Computed values

With r2SCAN ΔSCF on HSE06 geometries, we obtain for an added O atom (bonded to 1 C at 1.41 Å and 2 Si at 1.79 Å; 0.8 Å into the 4H-SiC from the interface at the C face (000-1) of 4H-SiC) at interstitial O (charge +1; spin moment 1 μB; 0.8 Å into the 4H-SiC from the interface at the C face (000-1) of 4H-SiC) in a stack of 4H-SiC with a nitrided SiO2 dielectric on its polar faces (remark: atoms' shifts narrowly missed their lab check; one small model of the interface; the mean of any spin-split line; a lower structure may be missing; includes this model's interface dipole) an oxygen 1s binding energy minus its average over the interior of the amorphous SiO2 lacking the defect of 2.36 eV. With ωB97M-V//ωB97X-D3(BJ), we obtain for the addition channel of the gas-phase MoO2Cl2 + SiH2Cl2 reaction leading to MoO(SiH2ClO)Cl3 (remark: not checked against measurements) a singlet TS enthalpy relative to isolated reactants (T = 298 K) of 75.6 kJ/mol. With HSE06-D3(BJ)//r2SCAN+rVV10, we obtain for the reaction Ga (adatom) + Ge (top layer) → Ga (top layer) + Ge (adatom) (incorporation of an adatom) on clean Ge-terminated Si(001)-(2×1) (2.36 nm² cell) (remark: not checked against measurements) a ΔE of incorporation (negative = energetically favorable) of 0.14 eV. With scalar-relativistic Hartree-Fock, we obtain for an isolated pair of neutral B and Cl atoms (lowest electronic state found, relative to the separate atoms) (remark: not checked against measurements) an E_int at R = 0.7 Å of 104.0 eV, an E_int at R = 0.8 Å of 66.88 eV, an E_int at R = 0.9 Å of 40.29 eV, an E_int at R = 1 Å of 22.71 eV, an E_int at R = 1.1 Å of 11.59 eV and an E_int at R = 1.2 Å of 4.742 eV. With r2SCAN, we obtain for an In atom (bonded to 5 O; 3.88 Å from the defect) at an O vacancy holding one H (charge +1; as H on metal; the missing O was bonded to 1 In, 1 Ga and 1 Zn; nearest metals Ga at 1.7 Å, Zn at 2.0 Å, In at 2.3 Å, Ga at 2.8 Å and Ga at 3.3 Å) in a-InGaZnO4 (low density, 5.53 g/cc) (remark: such values missed their lab check, which had only other elements; a learned potential made the glass; includes a lasting rearrangement of the glass) a nuclear quadrupole interaction constant C_Q(¹¹⁵In) of 215 MHz and an EFG asymmetry parameter η of 0.86. Calculations on the reaction CH3CCH2* → CH2CCH2* + H* on Si-terminated tetragonal WSi2(112) with rev-vdW-DF2 (remark: this method missed its lab check) yield a barrier height from the adsorbed reactant to the transition state of 1.14 eV. With PBE0-D3(BJ)//ωB97X-D3(BJ), we obtain for the gas-phase dissociative ionization e⁻ + RuCp(SiH3)(CO)2 → RuCp(SiH3)(CO)⁺ + CO + 2 e⁻ (remark: not checked against measurements) an E_th (thermochemical, 0 K) of 9.28 eV. Calculations on Pt2Si [I4/mmm] with PBEsol + defect scattering theory (remark: not checked against measurements; spin-orbit coupling would change it) yield a dilute-limit residual resistivity increase per at.% of excess Pt, off-stoichiometry accommodated by vacancies on the Si sublattice of 7.86 micro-ohm cm.